Calculated properties

Crystal; Symmetry; System; Method; Remark; Result
ZrNbRuC; P-6m2; -; r2SCAN+SOC; -; electronic density of states near the Fermi level (within about 0.4 eV) 0.599 states/eV per atom
La5Ag4Al; P4/mmm, tetragonal; -; DFT-r2SCAN; -; electronic density of states near the Fermi level (within about 0.4 eV) 0.926 states/eV per atom
VMnGaC; P-3m1, trigonal; Zn substitutional on Mn, 1 in 8; DFT-r2SCAN; -; "electronic density of states near the Fermi level (within about 0.4 eV) 0.476 states/eV per atom; spin polarisation near the Fermi level -0.26 %; total spin magnetic moment of the cell 16.84 μ_B; max. atomic spin moment ms 2.596 μ_B"
BaIrIn4; Pmma, orthorhombic; Al substitutional on In (next to 2 Ir), 1 in 16; DFT-r2SCAN; -; electronic density of states near the Fermi level (within about 0.4 eV) 0.342 states/eV per atom
BaPd8P2; C2/m, monoclinic; neutral P vacancy defect, 33-atom cell; DFT-r2SCAN; -; electronic density of states near the Fermi level (within about 0.4 eV) 0.485 states/eV per atom
Hf3AlCN; P-3m1, trigonal; Si substitutional on C, 1 in 8; WC; doubtful: the average over energy may be far from the value at the Fermi level itself, and can even change the other way; electronic density of states near the Fermi level (within about 0.4 eV) 0.364 states/eV per atom
CsCl-type nickel monoaluminide; -; Rh substitutional on Ni, 1 in 16; DFT-r2SCAN; -; electronic density of states near the Fermi level (within about 0.4 eV) 0.424 states/eV per atom
Ti4PdS8; C2/m, monoclinic; neutral Pd self-interstitial, 26-atom cell; HISS; -; electronic density of states near the Fermi level (within about 0.4 eV) 0.176 states/eV per atom
Mg3Y3CuZnGa; P3, trigonal; neutral C in an interstitial position, 27-atom cell; DFT-PBEsol; -; electronic density of states near the Fermi level (within about 0.4 eV) 0.732 states/eV per atom
Ag3O; P-31m, trigonal; -; HSEsol; -; electronic density of states near the Fermi level (within about 0.4 eV) 0.080 states/eV per atom
WTiMo2Se8; Pmm2, orthorhombic; neutral Mo self-interstitial, 24-atom cell; r2SCAN+rVV10; doubtful: the average over energy may be far from the value at the Fermi level itself, and can even change the other way; electronic density of states near the Fermi level (within about 0.4 eV) 0.099 states/eV per atom
AgTeF6; Fm-3m; neutral F vacancy, 32-atom cell; DFT-HSE06; -; electronic density of states near the Fermi level (within about 0.4 eV) 0.129 states/eV per atom
Sc3C2; P-3m1, trigonal; -; DFT-HSE06; -; electronic density of states near the Fermi level (within about 0.4 eV) 0.239 states/eV per atom
MgRuAs; Pnma, orthorhombic; Sn substitutional on As, 1 in 8; DFT-HSE06; -; electronic density of states near the Fermi level (within about 0.4 eV) 0.332 states/eV per atom
CaY8; I4/mmm, tetragonal; neutral N in an interstitial position, 27-atom cell; DFT-HSE06; -; electronic density of states near the Fermi level (within about 0.4 eV) 1.334 states/eV per atom
ordered BaMg1.5Zn0.5; R-3m, rhombohedral; -; DFT-HSE06; -; electronic density of states near the Fermi level (within about 0.4 eV) 0.811 states/eV per atom
spinel Mg2VO4; -; Cl substitutional on O, 6.25% Cl; DFT-HSE06; doubtful: the cells may differ in a second way, such as a distortion that only some of them made, so their differences needn't come from the stated change; electronic density of states near the Fermi level (within about 0.4 eV) 0.000 states/eV per atom
NbW3S7Se; P3m1, trigonal; -; DFT (LDA); -; electronic density of states near the Fermi level (within about 0.4 eV) 0.206 states/eV per atom
Sc4Ni8Pt8ZnAu3; Fmm2, orthorhombic; -; DFT-PBEsol; -; "electronic density of states near the Fermi level (within about 0.4 eV) 0.791 states/eV per atom; mixing energy relative to ScNi2Pt2Au and ScNi2Pt2Zn in the Imm2 structure -7.220 meV per atom"
MoCuAl4; P4/mmm, tetragonal; -; HSE03; -; electronic density of states near the Fermi level (within about 0.4 eV) 0.423 states/eV per atom
RhCoHgAl; F-43m, cubic; -; DFT-PBEsol; -; "electronic density of states near the Fermi level (within about 0.4 eV) 0.889 states/eV per atom; spin polarisation near the Fermi level -17.73 %; max. atomic spin moment ms 0.234 μ_B"
PdGaAl; I4mm, tetragonal; -; DFT-r2SCAN; -; electronic density of states near the Fermi level (within about 0.4 eV) 0.229 states/eV per atom
Ca3Sc3ZnS8; R-3m; Te substituting for S (6-fold site), 1 in 16; r2SCAN+SOC; -; electronic density of states near the Fermi level (within about 0.4 eV) 0.230 states/eV per atom
V3MnO8; C2, monoclinic; -; DFT-HSE06; not the ground state; "electronic density of states near the Fermi level (within about 0.4 eV) 0.005 states/eV per atom; max. atomic spin moment ms 3.997 μ_B"